r2SCAN predicts that trigonal AlHfCN (No. 156) (remark: doubtful) has a formation energy of -0.64 eV per atom.
SevenNet-l3i5 (machine-learned potential) gives monoclinic Sc₃LuC₃ (No. 9) a formation energy of -0.49 eV per atom.
HSE06 predicts that cubic Fr₂TeCl₆ (No. 225) has a formation energy of -1.33 eV per atom.
HSE06 gives tetragonal Ru₅CrSi₄ (No. 123) (remark: not the ground state) a formation energy of -0.68 eV per atom.
SevenNet-l3i5 (machine-learned potential) gives trigonal Ni₇Ge₂Si₂ (No. 156) a formation energy of -0.37 eV per atom.
HSE06+D3(BJ) gives trigonal Pt₂Zr₂Se₇Te (No. 156) (remark: doubtful: it includes the strain energy of another functional's geometry) a formation energy of -0.98 eV per atom.
PBEsol gives TaW2Cu (Fm-3m) a formation energy of 0.44 eV per atom.
RPA@r2SCAN predicts that V3MoC4 (P4/mmm) has a formation energy of -0.33 eV per atom.
SevenNet-l3i5 (machine-learned potential) predicts that orthorhombic Sc₂BaB₂O₇ (No. 63) has a formation energy of -2.98 eV per atom.
SevenNet-0+D3(BJ) (machine-learned potential) gives double perovskite NbScBa₂O₆ a formation energy of -3.20 eV per atom.
r2SCAN predicts that AlGaIn6N6P2 (Cm) has a formation energy of -0.23 eV per atom.
r2SCAN+rVV10 predicts that rhombohedral Ru₂Co₇Y₃ (No. 166) (remark: doubtful: it includes the strain energy of another functional's geometry) has a formation energy of -0.10 eV per atom.
SevenNet-l3i5 (machine-learned potential) predicts that orthorhombic Y₄CaSrO₈ (No. 38) has a formation energy of -3.30 eV per atom.
r2SCAN+SOC gives orthorhombic Al₅SeS₄ (No. 71) a formation energy of -0.53 eV per atom.
RPA@r2SCAN gives monoclinic FeTeSe (No. 10) a formation energy of -0.26 eV per atom.
r2SCAN+D3(BJ) gives triclinic C₁₂H₁₄Cl₂N₂O₈ (No. 2) a formation energy of -0.14 eV per atom.
r2SCAN predicts that monoclinic Al₅Cu₃NiPt (No. 8) has a formation energy of -0.49 eV per atom.
r2SCAN predicts that InHBr2 (I4/mcm) has a formation energy of -0.59 eV per atom.
r2SCAN predicts that Ti3Cr2C2N3 (R3m) (remark: doubtful: it includes the strain energy of another functional's geometry) has a formation energy of -1.11 eV per atom.
HSE06 predicts that hexagonal Ir₆Ge₂Si (No. 189) (remark: doubtful: it includes the strain energy of another functional's geometry) has a formation energy of -0.18 eV per atom.
r2SCAN predicts that rhombohedral silver indium selenide (No. 166) has a formation energy of -0.47 eV per atom. When AgInSe2 (I-42d) is measured, the formation enthalpy is -241.8 kJ/mol.
PBEsol gives tetragonal tin monosulfide (No. 139) a formation energy of -0.43 eV per atom. Experimentally, SnS (Pnma) has a formation enthalpy of -100 kJ/mol (298 K).
revTPSS gives orthorhombic Ga₅NSb₄ (No. 44) (remark: doubtful: it includes the strain energy of another functional's geometry) a formation energy of 0.01 eV per atom.
PET-MAD-S 1.6 (machine-learned potential) gives cubic rubidium tetrathioarsenate (No. 217) a formation energy of -1.03 eV per atom.
HSE06+D3(BJ) gives orthorhombic MoReTaZrS₈ (No. 25) a formation energy of -1.16 eV per atom.
HSE06 gives AuSn2Te3 (Immm) (remark: doubtful: it includes the strain energy of another functional's geometry) a formation energy of -0.15 eV per atom.
PBEsol predicts that RuRh2In3 (I4/mmm) (I4/mmm order with 67% unlike pairs) has a formation energy of -0.31 eV per atom.
vdW-DF-cx gives tetragonal Al₄Au₃La₂Ge (No. 115) (remark: doubtful: it includes the strain energy of another functional's geometry) a formation energy of -0.72 eV per atom.
RPA@r2SCAN gives hexagonal Cu₅W (No. 189) a formation energy of 0.29 eV per atom.
HSE06 predicts that tetragonal Pd₂ZrMg (No. 123) has a formation energy of -0.79 eV per atom.
rev-vdW-DF2 gives AlInSi2Te6 (P312) a formation energy of -0.22 eV per atom.
MACE-MPA-0 (machine-learned potential) predicts that rhombohedral ZnCd₃S₂Te₂ (No. 160) has a formation energy of -0.55 eV per atom.